CoNi2Cu2 (space group I4/mmm) by MACE-MPA-0 (machine-learned potential) → formation energy -0.02 eV per atom
ScCu2InO4 (space group P-3m1), Cu_In^{×}, (0001) biaxial strain ε = -1%, 32-atom cell, relative to the pure elements by LDA (remark: doubtful: it includes the strain energy of another functional's geometry) → formation energy 3.03 eV
TlAlF4 (space group I4/mcm), S_F (1-fold site), sublattice concentration 1/16 by PBE (remark: doubtful) → net spin moment of the cell 0.999 μB
SrAg2Si2 (space group I4/mmm), V_Si^{×}, 25-atom cell, μi = μi(pure element) by MACE-MPA-0 (machine-learned potential) → formation energy 1.23 eV